With HSE06 with spin-orbit coupling, we obtain for half-Heusler ScNiSb [F-43m] an overall weight of one spin axis in the CB-edge spin texture with the HSE06 hybrid functional of 33 %, a HSE06 VBM valley splitting of 0.000 meV and an Eg^dir − Eg (HSE06+SOC) of 1.21 eV.
With HSE06 with spin-orbit coupling, we obtain for Pb2HfTiO6 [P4mm] an overall weight of one spin axis in the CB-edge spin texture with the HSE06 hybrid functional of 50 %, a HSE06 VBM valley splitting of 0.000 meV and an Eg^dir − Eg (HSE06+SOC) of 0.42 eV.
With HSE06 with spin-orbit coupling, we obtain for Cd2SiTe4 [No. 121] an overall weight of one spin axis in the CB-edge spin texture with the HSE06 hybrid functional of 50 %, a HSE06 VBM valley splitting of 0.000 meV and an Eg^dir − Eg (HSE06+SOC) of 0.02 eV.